Computed values

At the r2SCAN+U level, CsNiO2 [C2/m] shows an average QTAIM charge of Cs of 0.87 e, an average QTAIM charge of Ni of 1.26 e and an average QTAIM charge of O of -1.07 e. At the r2SCAN+U+rVV10 level, LiSrMnCl<sub>6</sub> [C2] shows an average manganese spin moment with its induced spin polarisation included of 4 Bohr magnetons. According to r2SCAN+rVV10 shifted to the HSE06 gap, Cl8 Ru1 Zn2 [#2] has a n (E ∥ a, λ = 589 nm) of 0.35, a n(589 nm) at 3° from the b axis of 2.20 and an index of refraction at 589 nm for light polarized perpendicular to the ab-plane of 2.28. At the r2SCAN meta-GGA level, Ca<sub>2</sub>RhPdZn [Imm2] shows an occupation n_4d per Rh atom of 9.0, an occupied Rh 4d band centre relative to E<sub>F</sub> of -1.82 eV, an occupation n_4d per Pd atom of 9.6, an occupied Pd 4d band centre relative to E<sub>F</sub> of -3.03 eV, an occupation n_3d per Zn atom of 10 and an occupied Zn 3d band centre relative to E<sub>F</sub> of -7.14 eV. According to r2SCAN meta-GGA, Sr<sub>2</sub>CaPt [Pnma] has an occupation n_5d per Pt atom of 9.6 and an occupied Pt 5d band centre relative to E<sub>F</sub> of -2.91 eV. At the r2SCAN meta-GGA level, CeNi<sub>2</sub>P<sub>2</sub> [I4/mmm] shows an average QTAIM charge of Ce of 1.54 e, an average QTAIM charge of Ni of 0.02 e and an average QTAIM charge of P of -0.78 e. According to r2SCAN meta-GGA, LaYMn<sub>2</sub>Si<sub>2</sub> [P4mm] has a volume per atom of 20.8 A^3/atom. At the r2SCAN meta-GGA level, UNi4Sn [F-43m] shows a compression modulus of 159 GPa. According to r2SCAN meta-GGA, K5TaO4Cl2 [Amm2] has an electron band mass of 0.56 mₑ. According to r2SCAN meta-GGA, Ba5Ge2Sb [I4/mcm] has an occupation n_5p per Ba atom of 6.0, an occupied Ba 5p band centre relative to E<sub>F</sub> of -14.44 eV, an occupation n_4s per Ge atom of 1.7, an occupied Ge 4s band centre relative to E<sub>F</sub> of -7.68 eV, an occupation n_4p per Ge atom of 4.0 and an occupied Ge 4p band centre relative to E<sub>F</sub> of -1.50 eV. According to r2SCAN meta-GGA, AgCu2SbS4 [I-42m] has an elastic shear modulus of 21.8 GPa, a Young's modulus (Y) of 59.3 GPa, a Poisson's coefficient ν of 0.36, a mass density of 4.83 g/cm3, a B of 69.2 GPa and a universal elastic anisotropy index of 0.86. At the r2SCAN meta-GGA level, Sc<sub>2</sub>MnAlC [P4/mmm] shows an ε′(633 nm) of 4.5 and an imaginary part of the dielectric function at 633 nm of 19.